DFT results

With DFT-r2SCAN, we obtain for Sr2ZnN2 (I4/mmm, #139) an electrons per atom (filled shells, Zn 3d) of 9.9, a band centre from the valence band top (filled shells, Zn 3d) of -6.95 eV, an electrons per atom (filled shells, N 2p) of 4.8 and a band centre from the valence band top (filled shells, N 2p) of -1.58 eV. With DFT-HSE06, we obtain for NaU(SO4)2·H2O (P3221, #154) a sizes of the largest moments within atomic spheres (U) of 2.59 μB. Calculations on Sr6As3F (Cmc21, #36) with r²SCAN+rVV10 yield a mean Bader basin volume (Sr) of 24.8 Å³, a mean Bader basin volume (As) of 54.1 Å³ and a mean Bader basin volume (F) of 18.2 Å³. With r²SCAN+rVV10, we obtain for RbLi2Br3 (Immm, #71) an electron density of states mass of 0.37 m_e, an effective density of conduction states at 300 K of 5.6e+18 per cm³, a distance to the next conduction band of 1.53 eV, a hole mass of 1.2 m_e, a hole density of states mass of 1.2 m_e and an effective density of valence states at 300 K of 3.3e+19 per cm³.